Computed values

Q: What does HISS + one-dimensional multiphonon theory with HSE06 coupling give for a vacancy of Hf in HfZrO4 [Pc] (net spin 1 μB at charge -1 and 0 μB at charge -2) (remark: the host also self-traps holes; from an extrapolated curve; near or past the s-wave limit, so it only shows fast capture; such values missed their lab check badly, and real capture can be far faster)?
A: The direct multiphonon hole capture cross-section at 300 K, charge state -2 is 8.8e-15 cm².

Task: estimate the r2SCAN + one-dimensional multiphonon theory with HSE06 coupling result for the Bi(Si)–Siᵢ pair in Si-I (total magnetic moment 1 μB for q = 0 and 0 μB for q = -1) (remark: it has rearranged away from the named sites; other routes probably dominate; such values missed their lab check badly, and real capture can be far faster).
Answer: direct NMP electron capture cross section, 300 K, charge state 0 1.5e-15 cm²